First-principles data

Calculations on the recoil ejection of SiCl from the surface of initially bare Si(100), with buckled dimers (p(2×2)), then modified (added Cl: 5.1 per nm²) (kick along the outward normal to the group SiCl as a whole, which has 3 Si-Si bonds to the surface and whose Si lies 1.94 Å below the highest atom, 1.18 nm² cell at 0 K, one trajectory after a recoil of 9.406 eV) with r²SCAN molecular dynamics yield a magnetization integrated over the atomic spheres of the SiCl at 9.77 fs of 0.00 μB, a magnetization integrated over the atomic spheres of the SiCl at 20.33 fs of 0.00 μB, a magnetization integrated over the atomic spheres of the SiCl at 34.08 fs of 0.00 μB, a magnetization integrated over the atomic spheres of the SiCl at 48.19 fs of 0.00 μB, a magnetization integrated over the atomic spheres of the SiCl at 69.14 fs of 0.02 μB and a magnetization integrated over the atomic spheres of the SiCl at 91.56 fs of 0.07 μB.